Calculated properties

1. Re5Co2P12 (#58): r2SCAN plasma energy ħω_p 1.12 eV, rms Fermi velocity ⟨v_F²⟩^(1/2) 1.61 ×10⁵ m/s, figure of merit ρ0λ 68.2 ×10⁻¹⁶ Ω m², smallest principal plasma frequency 0.86 eV, largest intraband plasma frequency 1.41 eV, resistivity × MFP along the best axis 42.8 ×10⁻¹⁶ Ω m²
2. LaIr3AuB (#191): r2SCAN plasma energy ħω_p 4.25 eV, rms Fermi velocity ⟨v_F²⟩^(1/2) 4.31 ×10⁵ m/s, figure of merit ρ0λ 13.2 ×10⁻¹⁶ Ω m², smallest principal plasma frequency 3.49 eV, largest intraband plasma frequency 5.47 eV, resistivity × MFP along the best axis 8.72 ×10⁻¹⁶ Ω m²
3. SrPt4B (#191): r2SCAN plasma energy ħω_p 4.11 eV, rms Fermi velocity ⟨v_F²⟩^(1/2) 5.02 ×10⁵ m/s, figure of merit ρ0λ 15.6 ×10⁻¹⁶ Ω m², smallest principal plasma frequency 3.45 eV, largest intraband plasma frequency 5.18 eV, resistivity × MFP along the best axis 10.7 ×10⁻¹⁶ Ω m²
4. La3AlGe3 (#44): r2SCAN plasma energy ħω_p 2.72 eV, rms Fermi velocity ⟨v_F²⟩^(1/2) 4.02 ×10⁵ m/s, figure of merit ρ0λ 28.5 ×10⁻¹⁶ Ω m², smallest principal plasma frequency 1.89 eV, largest intraband plasma frequency 3.56 eV, resistivity × MFP along the best axis 17.9 ×10⁻¹⁶ Ω m²
5. Y2Ni2Al (#65): r2SCAN plasma energy ħω_p 4.45 eV, rms Fermi velocity ⟨v_F²⟩^(1/2) 5.27 ×10⁵ m/s, figure of merit ρ0λ 13.6 ×10⁻¹⁶ Ω m², smallest principal plasma frequency 3.06 eV, largest intraband plasma frequency 5.23 eV, resistivity × MFP along the best axis 9.68 ×10⁻¹⁶ Ω m²
6. Sc6SnGe2S3 (C2/m): r2SCAN plasma energy ħω_p 2.54 eV, rms Fermi velocity ⟨v_F²⟩^(1/2) 4.17 ×10⁵ m/s, figure of merit ρ0λ 34.5 ×10⁻¹⁶ Ω m², smallest principal plasma frequency 2.04 eV, largest intraband plasma frequency 2.88 eV, resistivity × MFP along the best axis 28.2 ×10⁻¹⁶ Ω m²
7. Ag6Zn5 (#12): r2SCAN plasma energy ħω_p 6.95 eV, rms Fermi velocity ⟨v_F²⟩^(1/2) 10.9 ×10⁵ m/s, figure of merit ρ0λ 11.6 ×10⁻¹⁶ Ω m², smallest principal plasma frequency 5.87 eV, largest intraband plasma frequency 7.45 eV, resistivity × MFP along the best axis 10.3 ×10⁻¹⁶ Ω m²
8. Tm2Ni3Si5 (#72): r2SCAN plasma energy ħω_p 3.36 eV, rms Fermi velocity ⟨v_F²⟩^(1/2) 5.09 ×10⁵ m/s, figure of merit ρ0λ 24.0 ×10⁻¹⁶ Ω m², smallest principal plasma frequency 2.70 eV, largest intraband plasma frequency 3.72 eV, resistivity × MFP along the best axis 19.5 ×10⁻¹⁶ Ω m²
9. Ge12Si17P3 (#1): r2SCAN plasma energy ħω_p 1.71 eV, rms Fermi velocity ⟨v_F²⟩^(1/2) 3.48 ×10⁵ m/s, figure of merit ρ0λ 64.3 ×10⁻¹⁶ Ω m², smallest principal plasma frequency 1.44 eV, largest intraband plasma frequency 2.06 eV, resistivity × MFP along the best axis 49.3 ×10⁻¹⁶ Ω m²
10. TaW5 (C2/m): r2SCAN plasma energy ħω_p 6.25 eV, rms Fermi velocity ⟨v_F²⟩^(1/2) 8.44 ×10⁵ m/s, figure of merit ρ0λ 11.6 ×10⁻¹⁶ Ω m², smallest principal plasma frequency 6.14 eV, largest intraband plasma frequency 6.35 eV, resistivity × MFP along the best axis 11.2 ×10⁻¹⁶ Ω m²
11. BaCaCu2As2 (P-3m1): r2SCAN plasma energy ħω_p 0.84 eV, rms Fermi velocity ⟨v_F²⟩^(1/2) 2.85 ×10⁵ m/s, figure of merit ρ0λ 235 ×10⁻¹⁶ Ω m², smallest principal plasma frequency 0.47 eV, largest intraband plasma frequency 0.97 eV, resistivity × MFP along the best axis 187 ×10⁻¹⁶ Ω m²
12. SrFeF6 (#166): r²SCAN+U plasma energy ħω_p 1.69 eV, rms Fermi velocity ⟨v_F²⟩^(1/2) 2.10 ×10⁵ m/s, figure of merit ρ0λ 37.2 ×10⁻¹⁶ Ω m², smallest principal plasma frequency 1.42 eV, largest intraband plasma frequency 2.14 eV, resistivity × MFP along the best axis 24.6 ×10⁻¹⁶ Ω m²